hexagonal LaSeF (space group P63/mmc), electron trapped by its own lattice distortion
functional: r2SCAN
remark: no self-trapped carrier was found
stabilisation energy of the self-trapped state: 0.00 eV

orthorhombic Hg3Rb2S4 (space group Ibam), electron trapped by its own lattice distortion
functional: r2SCAN+rVV10
stabilisation energy of the self-trapped state: 0.01 eV
level depth from the CBM (E_CBM − E): 1.25 eV
lattice distortion energy: 1.24 eV